Computed values

HSE06+D3 predicts that C14H24Ge2 in C2/m has a mean distance from the Ge site to its 4 nearest neighbours of 1.934 Å. r²SCAN gives Ba2Zn2Ge in C2/c (at the lattice parameters of Ba2Zn2Sn) (remark: doubtful: the cells may differ in a second way, such as a distortion that only some of them made, so their differences needn't come from the stated change) a mean distance from the Ge site to its 4 nearest neighbours of 2.731 Å. r²SCAN gives RhGeS in P2_1/c a mean distance from the Ge site to its 4 nearest neighbours of 2.469 Å. r²SCAN gives BeGePSb in Cc a mean distance from the Ge site to its 4 nearest neighbours of 2.491 Å. r²SCAN predicts that Cu2HgGeS2Te2 in C2 has a mean distance from the Ge site to its 4 nearest neighbours of 2.453 Å. HSE06 predicts that ordered MgGe0.5Sn1.5O3 in Cm has a mean distance from the Ge site to its 4 nearest neighbours of 2.065 Å. PBEsol predicts that GeO2 in P2_1/c has a mean distance from the Ge site to its 4 nearest neighbours of 1.754 Å. PBEsol predicts that Cu2ZnGeSe3Te in Cm has a mean distance from the Ge site to its 4 nearest neighbours of 2.480 Å.